Calculated properties

[GFN1-xTB (tight binding)] Si2CGe (P-4m2, No. 115), B on the C site, doped with 12.5% boron: density of states within about 0.4 eV of the Fermi level = 0.201 states/eV per atom
[r2SCAN] Mo3Ir (Pm-3n, No. 223), Pt on the Ir site, doped with 25% platinum: density of states within about 0.4 eV of the Fermi level = 1.042 states/eV per atom
[HSE06] Mg4SSe3 (R3m, No. 160), (11-20)-oriented surface, 10.3 Å thick film: ionization potential = 6.8 eV
[PBEsol] HfZr4O10 (I4/mmm, No. 139), Y on the Zr site (site 1 of 2), doped with 12.5% yttrium: lattice constant a = 3.592 Å, lattice constant c = 25.48 Å, mean distance from the doped site to its 8 nearest neighbours = 2.273 Å, change in volume per atom = 1.639 %
[PBEsol] tungsten ditelluride, I on the Te site in a sheet, +2% in-plane biaxial strain, 7.14% I doping: height between the outermost atoms = 3.593 Å, mean distance from the doped site to its 3 nearest neighbours = 2.760 Å, change in area per atom = 0.000 %
[PBEsol] CsCdBr3 (P63/mmc), Sb substituting for Cd, 1 in 6: substitution energy = 2.6 eV
[HSE06] germanium dioxide, (001)-oriented film, ~9 Å thick, outermost O replaced by S: ionization potential = 7.8 eV
[MS2] SnHfTi2O8 (P3m1, No. 156) (remark: doubtful: it includes the strain energy of another functional's geometry): energy of mixing from SnHf3O8 and SnTi3O8 in the P3m1 structure = -0.191 meV/atom